crystal, space group, system, method, remark, result
Cs2TlTiCl6, R-3, "neutral Tl interstitial, 30-atom cell", r2SCAN meta-GGA, -, net spin moment of the cell 4 μB; largest spin moment on one atom 1.325 μB
Au4Mg5Ge, P4/mmm, "(101) surface, 9.5 Å thick film", r2SCAN meta-GGA, -, surface energy 1.06 J/m²
Mg2PtPd, Cmmm, "neutral Mg vacancy, 32-atom cell, from the pure elements", r2SCAN+SOC, doubtful: it includes the strain energy of another functional's geometry, formation energy 2.55 eV
Zn3CuAu2Sc3, P-62m, -, PET-OMat-S (machine-learned potential), doubtful: it relaxed to a cell whose proportions differ from the given one's by over 8%, shear modulus (Hill average) 36.02 GPa; Young's modulus (Hill average) 95.63 GPa; elastic constant C11 141.5 GPa; elastic constant C12 71.42 GPa; elastic constant C13 78.08 GPa; elastic constant C33 103.2 GPa
NbTaAsP, P1, -, r2SCAN meta-GGA, -, lattice constant a 3.387 Å; lattice constant b 3.395 Å; lattice constant c 17.54 Å
CuIr2Ti, P4/mmm, -, DFT-LDA, -, density of states within about 0.4 eV of the Fermi level 0.738 states/eV per atom
WMnGa2O8, Cmmm, "(010) surface, 10.0 Å thick film", r2SCAN meta-GGA, -, ionization potential 7.33 eV
Au2In, I4/mcm, "(101) surface, 6.8 Å film", HSE06 hybrid DFT, -, calculated band gap 0.00 eV